Calculated properties

compound; case; method; remark; activation barrier relative to the adsorbed state [eV]; transition-state energy relative to the separated reactants [eV]; reverse barrier [eV]; overall reaction barrier, maximum energy rise from any state to a subsequent state [eV]
2×1-reconstructed Si(001) with unrebonded SB steps, otherwise H-terminated; reaction SnH4(g) → SnH3* + H* (dissociative adsorption) at two neighbouring atoms of a step's edge (bare Si and bare Si), 4.73 nm² cell; RPBE//r²SCAN+rVV10; "r2SCAN+rVV10 missed its lab check on barriers; a barrierless path may exist; a spin crossing wasn't calculated; its electronic state is in doubt"; 0.05; 0.25; 2.19; 0.25